Calculated properties

Crystal, Space group, Functional, Result
FeLa3Sb, Pm-3m, r2SCAN+rVV10, absorption of a small sphere in water (400 to 700 nm) 12 μm²/μm³; absorption of a small sphere in water (700 to 1350 nm) 7.6 μm²/μm³
Sn7Ag5Sr, Imm2, DFT (r2SCAN), resistivity times mean free path along worst axis 22.3 ×10⁻¹⁶ Ω m²
MoScSr2O6, P21/c, r2SCAN+U, "electrons per atom (filled shells, Sc 3d) 1.3; band centre from the valence band top (filled shells, Sc 3d) -4.13 eV; electrons per atom (filled shells, Mo 4d) 3.5; band centre from the valence band top (filled shells, Mo 4d) -5.08 eV; electrons per atom (filled shells, O 2p) 5.1; band centre from the valence band top (filled shells, O 2p) -3.63 eV"
Hf2BC, Cmcm, DFT (r2SCAN), field gradient Vzz (B) -0.67 ×10²¹ V/m²; field gradient's asymmetry (B) 0.10; quadrupole coupling size (B) 0.661 MHz; highest NQR line (B) 0.331 MHz; field gradient Vzz (C) -0.86 ×10²¹ V/m²; field gradient's asymmetry (C) 0.11